Si, Sb_Si–N_i complex, charge 0, atom: Sb with 4 Si at 2.54 to 2.78 Å, part of the defect; r²SCAN ΔSCF (remark: such values missed their lab check, which had only other elements; one k-point can split like atoms by about 0.3 eV); Sb 3d core-level shift with respect to Sb_Si in the +1 charge state -0.95 eV; initial-state component of the Sb 3d XPS chemical shift, referenced to antimony substituting for silicon in the +1 charge state -0.90 eV; core-hole screening contribution to the Sb 3d binding-energy shift with respect to substitutional Sb_Si with charge +1 -0.05 eV